{"formula": "Si3N4/Al0.25Ga0.75N (polar faces)", "case": "N atom (bonded to 3 Si at 1.61 to 1.73 Å; 3.4 Å from the defect's centre; 5.6 Å into the amorphous Si3N4 from the interface at the N face (000-1) of Al0.25Ga0.75N) at an N vacancy (charge 0; spin moment 1 μB; 3.4 Å into the amorphous Si3N4 from the interface at the metal face (0001) of Al0.25Ga0.75N) in a stack", "xc": "PBEsol ΔSCF on HSE06 geometries", "remark": "atoms' shifts narrowly missed their lab check; one small model of the interface", "N 1s core-level shift in the initial-state approximation, with respect to the same atom in the absence of the defect [eV]": -0.72, "ΔE_B^final(N 1s), screening term only, vs. the same atom without the defect [eV]": 0.18}
{"formula": "(111) face of TiN with a full O adlayer, one-third H-capped, occupying the positions of the missing next N layer", "case": "N atom (in a molecule with no bond to the surface; bonded to H and 3 C; donating an H bond to O) of intact adsorbed NMe3, coverage = 1.08/nm2", "xc": "r2SCAN ΔSCF on r2SCAN+rVV10 geometries", "remark": "its lab check passed, but had no case like this; an idealized termination", "ΔBE_initial(N 1s) vs. substrate peak [eV]": 3.02}
{"formula": "bare CoSi2(111), ending in a Si-Co-Si trilayer", "case": "N atom (bonded to 2 C and Hf) of intact adsorbed Hf(NEtMe)4, coverage 0.91 per nm²", "xc": "r2SCAN ΔSCF on r2SCAN+rVV10 geometries", "remark": "not checked against measurements", "initial-state part of the N 1s shift (relative to N bonded to 2 C and Hf in gaseous Hf(NEtMe)4, after adding the adsorbate-free surface's work function) [eV]": 2.12}
{"formula": "clean NiAl(110)", "case": "N atom (bonded to 2 C and Hf; one of 2 alike) of intact adsorbed Hf(NMe2)4, coverage = 1.08/nm2", "xc": "r2SCAN ΔSCF on r2SCAN+rVV10 geometries", "remark": "not checked against measurements", "initial-state contribution to the N 1s core-level shift relative to N bonded to 2 C and Hf in gas-phase Hf(NMe2)4, with the work function of the adsorbate-free surface added [eV]": 1.55}
{"formula": "coherently strained Al0.25Ga0.75N on GaN(0001)", "case": "N atom (bonded to 1 Al at 1.89 Å and 3 Ga at 1.95 Å; 5.1 Å from the defect's centre; 4.2 Å into the Al0.25Ga0.75N from the interface at the N face (000-1) of GaN) at an N vacancy (charge 0; spin moment 1 μB; 0.9 Å into the GaN from the interface at the N face (000-1) of GaN) in a stack", "xc": "PBEsol ΔSCF on HSE06 geometries", "remark": "atoms' shifts narrowly missed their lab check; one small model of the interface; the alloy is an ordered stand-in; includes this model's interface dipole", "initial-state component of the N 1s binding-energy shift, referenced to the average peak position inside the pristine GaN [eV]": -0.20, "screening contribution to the N 1s core-level shift, referenced to the average inside the GaN without the defect [eV]": 0.11}
{"formula": "β-Si3N4(0001) termination carrying 6.0 NH2 + 6.0 NH per nm²", "case": "N atom (in F4H2MoN; bonded to 2 H and Mo) of the adsorbed product of the step N-MoF5* + NH3 → N-MoF4(NH2)* + HF (earlier: MoF6 binds at N-H and loses F as HF), coverage = 0.67/nm2", "xc": "r2SCAN ΔSCF on r2SCAN+rVV10 geometries", "remark": "not checked against measurements; the product may have lower forms", "N 1s initial-state shift vs. N bound to 3 H in NH3(g) [eV]": -0.49}
{"formula": "Ru(0001) surface with a monolayer of hydrogen adsorbed at fcc hollow sites", "case": "N atom (in C11H24HfN3, which has no bond to the surface; bonded to H, 2 C and Hf) of reacted HfCp(NMe2)3 (turned into C11H24HfN3 (with H from the slab, with no bond to the surface)), coverage = 0.99/nm2", "xc": "r2SCAN ΔSCF on r2SCAN+rVV10 geometries", "remark": "not checked against measurements; other products may be lower", "initial-state part of the N 1s shift (relative to N bonded to 2 C and Hf in gaseous HfCp(NMe2)3, after adding the adsorbate-free surface's work function) [eV]": 4.21}
{"formula": "Si3N4/GaN (polar faces)", "case": "N atom (bonded to 2 Si at 1.74 to 1.75 Å and 1 Ga at 1.92 Å; 3.0 Å from the defect's centre; 1.1 Å into the amorphous Si3N4 from the interface at the Ga face (0001) of GaN) at an N vacancy (charge 0; spin moment 1 μB; 1.4 Å into the GaN from the interface at the Ga face (0001) of GaN) in a stack", "xc": "PBEsol ΔSCF on HSE06 geometries", "remark": "atoms' shifts narrowly missed their lab check; one small model of the interface", "N 1s core-level shift in the initial-state approximation, with respect to the same atom in the absence of the defect [eV]": 0.16, "ΔE_B^final(N 1s), screening term only, vs. the same atom without the defect [eV]": -0.22}
{"formula": "a-HfO2 functionalized with OH at 6.7 groups/nm²", "case": "N atom (bonded to 2 N, and to Hf of the surface) of intact adsorbed benzotriazole, coverage = 0.84/nm2", "xc": "r2SCAN ΔSCF on r2SCAN+rVV10 geometries", "remark": "not checked against measurements; one small patch, and a learned potential made the glass", "initial-state part of the N 1s shift (relative to N bonded to 2 N in gaseous benzotriazole) [eV]": 0.81}
{"formula": "Ir(111), with a quarter layer of O in fcc hollows (2×2)", "case": "N atom (bonded to 2 C and Ta; N-C 1.45 to 1.46 Å, N-Ta 2.04 Å; one of 2 alike) of intact adsorbed Ta(NMe2)5, coverage 0.98 per nm²", "xc": "r2SCAN ΔSCF on r2SCAN+rVV10 geometries", "remark": "not checked against measurements; at best metastable, as a reacted form is lower", "initial-state part of the N 1s shift (relative to N bonded to 2 C and Ta in gaseous Ta(NMe2)5, 1.45, 1.45 and 2.04 Å from its heavy neighbours, after adding the adsorbate-free surface's work function) [eV]": 2.10}
{"formula": "Si(100)-(2×1), with one OH and one H on each dimer, and every OH on the same side of the row", "case": "N atom (in C5H9N2, which has no bond to the surface; bonded to 3 C; one of 2 alike) of reacted 1,3-dimethylimidazol-2-ylidene (turned into C5H9N2 (with H from the slab, with no bond to the surface)), coverage 0.85 per nm²", "xc": "r2SCAN ΔSCF on r2SCAN+rVV10 geometries", "remark": "not checked against measurements; other products may be lower", "initial-state part of the N 1s shift (relative to N bonded to 3 C in gaseous IMe) [eV]": 2.30}
{"formula": "adsorbate-free Cu(111)", "case": "N atom (bonded to 2 C and Si, and to Cu of the surface) of intact adsorbed SiMe3(NMe2), coverage = 1.14/nm2", "xc": "r2SCAN ΔSCF on r2SCAN+rVV10 geometries", "remark": "not checked against measurements", "initial-state contribution to the N 1s core-level shift relative to N bonded to 2 C and Si in gas-phase SiMe3(NMe2), with the work function of the adsorbate-free surface added [eV]": 2.43}
{"formula": "SiO2/GaN (polar faces)", "case": "N atom (bonded to 4 Ga at 1.94 to 2.05 Å; 2.0 Å from the defect's centre; 1.2 Å into the GaN from the interface at the Ga face (0001) of GaN) at a Ga dangling bond (backed by three N) (charge 0; spin moment 1 μB; 0.6 Å into the GaN from the interface at the Ga face (0001) of GaN) in a stack", "xc": "PBEsol ΔSCF on HSE06 geometries", "remark": "atoms' shifts narrowly missed their lab check; one small model of the interface", "N 1s core-level shift in the initial-state approximation, with respect to the same atom in the absence of the defect [eV]": 0.12, "ΔE_B^final(N 1s), screening term only, vs. the same atom without the defect [eV]": -0.16}
{"formula": "α-cristobalite SiO2(101) with a surface Si–CH3 density of 4.9 nm⁻²", "case": "N atom (in N2O; bonded to N and O) of reacted N2O (turned into CH3N2O (with CH3 from the slab, on Si)), coverage = 0.61/nm2", "xc": "r2SCAN ΔSCF on r2SCAN+rVV10 geometries", "remark": "not checked against measurements; other products may be lower", "initial-state part of the N 1s shift (relative to N bonded to N and O in gaseous N2O) [eV]": -3.12}
{"formula": "bare RuAl(110)", "case": "N atom (in C8H24N4Ta; bonded to 2 C and Ta; N-C 1.45 Å, N-Ta 2.04 Å) of reacted Ta(NMe2)5 (split into C8H24N4Ta (on Al and Ru), C2H5N (on Al and Ru) and H (on Ru)), coverage 1.00 per nm²", "xc": "r2SCAN ΔSCF on r2SCAN+rVV10 geometries", "remark": "not checked against measurements; other products may be lower", "initial-state part of the N 1s shift (relative to N bonded to 2 C and Ta in gaseous Ta(NMe2)5, the mean over its unlike such atoms, after adding the adsorbate-free surface's work function) [eV]": 1.78}
{"formula": "adsorbate-free W(110)", "case": "N atom (in C8H23N4Zr; bonded to 2 C and Zr) of reacted Zr(NMe2)4 (split into C8H23N4Zr (on W) and H (on W)), coverage = 0.88/nm2", "xc": "r2SCAN ΔSCF on r2SCAN+rVV10 geometries", "remark": "not checked against measurements; other products may be lower", "initial-state part of the N 1s shift (relative to N bonded to 2 C and Zr in gaseous Zr(NMe2)4, after adding the adsorbate-free surface's work function) [eV]": 2.14}